Crystal & Method & Remark & Reaction energy relative to isolated adsorbed species, without coadsorbate interactions [eV] \\
\hline
CH3C(CH2)(CH3)N* fragmentation step giving CH3C(CH3)N* + CH2* on an Mo(111) slab & rev-vdW-DF2 & not checked against measurements & -0.10 \\
CH3CC(a) → CH3C(a) + C(a) on the ruthenium (10-11) surface & RPBE//rev-vdW-DF2 & not checked against measurements & -0.71 \\